First-principles data

ZnZr3 (space group Cmcm) by PBEsol → volume 20.0 Å3/atom
AlCu4Pt (space group F-43m) by PET-OMAD-S (machine-learned potential) → bulk modulus 169 GPa
BeMgO4Zn2 (space group I-42m) by r2SCAN+rVV10 → enthalpy of formation -2.26 eV/atom
BiCu3Mg2 (space group R-3m) by MACE-MPA-0 (machine-learned potential) → modulus of rigidity (Hill average) 19.93 GPa, isotropic Young's modulus in the Voigt–Reuss–Hill (VRH) scheme 53.34 GPa, c11 113.3 GPa, c12 54.13 GPa, c13 38.53 GPa, c33 53.24 GPa
Y2TeSeH2 (space group P-6m2) by PBEsol → c13 40.24 GPa, c33 171.8 GPa, c44 69.94 GPa, ν_VRH 0.191, polycrystalline longitudinal sound velocity 5.237 km/s, shear sound speed (polycrystalline) 3.237 km/s
Ag2AuIn (space group P4/mmm), constrained to the AuInSn2 lattice by MS2 (remark: doubtful) → ⟨vF⟩ 8.562 10⁵ m/s
Pd2TaTi (space group P4mm) by PET-MAD-S 1.6 (machine-learned potential) → bulk modulus 159 GPa
LaPt2Si (space group R-3m) by vdW-DF2 → enthalpy of formation -0.96 eV/atom